SrCaIr3Rh (R3m) | optB88-vdW (remark: doubtful: it includes the strain energy of another functional's geometry) | energy of mixing from Sr2Ir3Rh and Ca2Ir3Rh in the R-3m structure 11.60 meV/atom